Calculated properties

Li2SnGeSe4 (space group Cm) by BEEF-vdW -> ΔH_f -0.72 eV/atom